First-principles data

With HSE06 on r²SCAN geometries, we obtain for an O atom (bonded to 1 In and 3 Ga; 3.72 Å from the defect) at interstitial H (charge +1; as a hydroxyl; nearest metals Ga at 2.4 Å, Zn at 2.5 Å, Zn at 2.6 Å, In at 2.9 Å and Zn at 2.9 Å) in amorphous phase of InGaZnO4 (270 K/ps quench) (remark: such values missed their lab check; a learned potential made the glass; includes a lasting rearrangement of the glass) a ¹⁷O NMR quadrupolar coupling parameter C_Q of -2.80 MHz.